Computed values

Calculations on TiMo intermetallic (space group Pmmn) with DFT-r2SCAN yield a D(E) averaged from about 0.4 eV below to about 0.4 eV above E<sub>F</sub> of 1.100 states/eV per atom. Calculations on the neutral scandium vacancy in Sc<sub>2</sub>TiPt<sub>9</sub> intermetallic (space group P4/mmm) (periodic cell with 24 atoms) with BEEF-vdW yield a D(E) averaged from about 0.4 eV below to about 0.4 eV above E<sub>F</sub> of 0.716 states/eV per atom. Calculations on ruthenium at the iron position in FeCo<sub>2</sub> intermetallic (space group P-3m1) (sublattice concentration 1/12) with DFT-r2SCAN yield a D(E) averaged from about 0.4 eV below to about 0.4 eV above E<sub>F</sub> of 0.745 states/eV per atom, a spin polarization P close to the Fermi level of -63.50 %, a total spin magnetic moment of the cell of 78.65 Bohr magnetons and a largest local spin magnetic moment μ<sub>spin</sub> of 3.021 Bohr magnetons. With DFT-HSE06, we obtain for the (010) surface plane of Rb<sub>2</sub>TiBr<sub>4</sub>I<sub>2</sub> (space group C2/m) (15.0 Å thick) a calculated min. direct gap of 2.416 eV. Calculations on a sheet of CoC4N2H8O4 (space group C2/m) (1 layer) with HSE06+D3 yield a magnetic moment of 0.16 Bohr magnetons per atom. Calculations on a (010)-oriented film of barium magnesium fluoride (BaMgF<sub>4</sub>) (roughly 7 Å in thickness, outermost F sites occupied by Cl) with DFT-PBEsol yield an avg. NN distance r<sub>NN</sub> of 2.256 Å, a distance between the outermost atomic planes of 6.450 Å and a nearest-neighbour distance from a substitution site to the rest of the slab of 2.336 Å. With r2SCAN+rVV10, we obtain for the neutral germanium vacancy in SrCoGe<sub>2</sub> (strontium cobalt germanide) (space group R-3m) (supercell size: 32 atoms, reference: pure elements) (remark: doubtful: it includes the strain energy of another functional's geometry) a defect formation enthalpy ΔH<sub>f</sub> of 1.65 eV. With DFT-HSE06, we obtain for the (001) surface plane of Pd<sub>2</sub>Ni intermetallic (space group I4/mmm) (5.4 Å thick) (remark: doubtful: the cells may be in different spin or electronic states, so their differences needn't come from the stated change) a magnetic moment of 0.64 Bohr magnetons per atom. With DFT-r2SCAN, we obtain for a neutral tellurium-on-indium antisite in KInTe<sub>2</sub> (potassium indium telluride) (space group I4/mcm) (periodic cell with 32 atoms) a total spin magnetic moment of the cell of 1 Bohr magnetons and a largest local spin magnetic moment μ<sub>spin</sub> of 0.329 Bohr magnetons. With HISS, we obtain for the (10-10) surface of PdNiCu2 (space group R-3m) (6.0 Å film) (remark: doubtful) a vacuum work function of 4.58 eV. With DFT-r2SCAN, we obtain for the (110) surface plane of Sr<sub>3</sub>MgIn<sub>2</sub> intermetallic (space group P4/mmm) (11.5 Å thick) a calculated bandgap of 0.00 eV. Calculations on Mo<sub>2</sub>RuNi intermetallic (space group I4/mmm) with DFT-PBEsol yield a θ<sub>D</sub> from elastic constants of 490.2 K. With DFT-r2SCAN, we obtain for GeSiC3 (space group Cm) a D(E) averaged from about 0.4 eV below to about 0.4 eV above E<sub>F</sub> of 0.079 states/eV per atom. With DFT-r2SCAN, we obtain for the (001) surface plane of AuSn<sub>3</sub>Sb (gold tin antimonide) (space group P2<sub>1</sub>/c) (11.9 Å thick) an avg. NN distance r<sub>NN</sub> of 2.865 Å, a slab thickness between the outermost nuclei of 10.50 Å and a shortest interatomic distance of 2.769 Å. Calculations on Al<sub>9</sub>Ni<sub>4</sub>Pt<sub>2</sub> intermetallic (space group R3) with DFT-PBEsol yield a longitudinal acoustic velocity (polycrystalline average) of 6.285 km s⁻¹, an aggregate shear-wave velocity V<sub>S</sub> of 3.599 km s⁻¹ and a θ<sub>D</sub> from elastic constants of 490.0 K. Calculations on aluminum at the iron position (next to 2 Fe and 10 Pt) in Fe<sub>3</sub>Pt<sub>5</sub> intermetallic (space group P2/m) (sublattice concentration 1/12) with DFT-PBEsol yield a D(E) averaged from about 0.4 eV below to about 0.4 eV above E<sub>F</sub> of 0.840 states/eV per atom, a spin polarization P close to the Fermi level of 0.04 %, a total spin magnetic moment of the cell of 3.849 Bohr magnetons and a largest local spin magnetic moment μ<sub>spin</sub> of 3.124 Bohr magnetons.